RuSe2 in Pa-3, at 300 K by DFT-r2SCAN -> force from third-order IFCs as % of that from second-order IFCs at classical thermal displacements 11, percent of heat-carrying phonon scattering due to four-phonon processes 5, coherence contribution to lattice thermal conductivity in percent 1
NbVO4 in No. 12, temperature: 600 K by r²SCAN+U -> force from third-order IFCs as % of that from second-order IFCs at classical thermal displacements 21, percent of heat-carrying phonon scattering due to four-phonon processes 9, coherence contribution to lattice thermal conductivity in percent 11
AsP3 in Pm, at 300 K by r²SCAN+rVV10 -> force from third-order IFCs as % of that from second-order IFCs at classical thermal displacements 16, percent of heat-carrying phonon scattering due to four-phonon processes 6, coherence contribution to lattice thermal conductivity in percent 1
Ca2Mg2As2O in I4/mmm, at 600 K by DFT-r2SCAN -> force from third-order IFCs as % of that from second-order IFCs at classical thermal displacements 21, percent of heat-carrying phonon scattering due to four-phonon processes 16, coherence contribution to lattice thermal conductivity in percent 9
MgIn2N2 in No. 166, temperature: 300 K by DFT-r2SCAN -> force from third-order IFCs as % of that from second-order IFCs at classical thermal displacements 17, percent of heat-carrying phonon scattering due to four-phonon processes 7, coherence contribution to lattice thermal conductivity in percent 2
MgMnSnO4 in No. 74, temperature: 300 K by r²SCAN+U -> force from third-order IFCs as % of that from second-order IFCs at classical thermal displacements 17, percent of heat-carrying phonon scattering due to four-phonon processes 4, coherence contribution to lattice thermal conductivity in percent 2
La2NiO4 in No. 138, temperature: 300 K by r²SCAN+U -> force from third-order IFCs as % of that from second-order IFCs at classical thermal displacements 14, percent of heat-carrying phonon scattering due to four-phonon processes 11, coherence contribution to lattice thermal conductivity in percent 25
LaCr3(BO3)4 in R32, at 600 K by r²SCAN+U -> force from third-order IFCs as % of that from second-order IFCs at classical thermal displacements 18, percent of heat-carrying phonon scattering due to four-phonon processes 24, coherence contribution to lattice thermal conductivity in percent 18